Within HSE, Au<sub>Sn</sub> in cassiterite (tin(IV) oxide) (charge -1, spin 1, about D2h symmetry, nucleus: Sn with 6 O at 2.02 to 2.08 Å, 3.2 Å from the atom with the most spin, mean of 2 alike) (remark: the ground state is unsure; the isotropic part lacks core polarization) is found to have a smallest-magnitude principal value of the ¹¹⁹Sn hyperfine tensor of 73.1 MHz, an intermediate-magnitude principal value of the ¹¹⁹Sn hyperfine tensor of 84.2 MHz and a principal ¹¹⁹Sn hyperfine coupling constant of largest magnitude of 84.2 MHz.